First-principles data

Task: estimate the r2SCAN+U, at the ground state's structure result for monoclinic Be2Y2SiO7 (#4).
Answer: predicted Ce³⁺ 5d level position below the host CBM 1.10 eV

Q: What does r2SCAN give for La4RuGaTe2 (R-3m)?
A: The modulus of rigidity is 26 GPa and the elastic modulus is 68 GPa.

Q: What does r2SCAN give for orthorhombic W5TaSi2 (#51)?
A: The modulus of rigidity is 154 GPa and the elastic modulus is 389 GPa.

Task: estimate the r2SCAN result for the (010) orthorhombic Cr2GeO6 surface (#65).
Answer: surface energy γ 1.14 J m⁻²

Task: estimate the r2SCAN result for a neutral Zn vacancy in α-ZnP2 (P43212).
Answer: net magnetic moment of the vacancy supercell relative to the pristine supercell 2 Bohr magnetons

Q: What does r2SCAN give for trigonal Zr8B5AsN4 (#164)?
A: The formation energy is -1.40 eV per atom.

Task: estimate the HSE06 with spin-orbit coupling where it matters, averaged at 300 K, over all directions result for orthorhombic Al2Te3 (#36) (carriers: holes).
Answer: average effective mass of holes with the HSE06 hybrid functional 0.59 m0

Q: What does r2SCAN+rVV10 give for monoclinic Cs2C12Te3 (#6)?
A: The magnetic moment per atom is 0.00 μB per atom.